Computed values

(V_N + 2H) defect near the interface of Al₂O₃ with the GaN(0001) substrate, in the GaN, 0.9 Å away from interface 2 with Al₂O₃, nitrogen face (0001̄)
functional: r2SCAN
remark: one site in one model; includes a wider rearrangement of the stack; the defect moves or rebonds away from this site; an unsure charge correction; the passivant doesn't stay bonded at the defect; not checked against measurements
binding energy (positive if bound) relative to 2 separate atoms of interstitial H 5.1 Å into the GaN (Fermi level at the VBM of GaN): 0.84 eV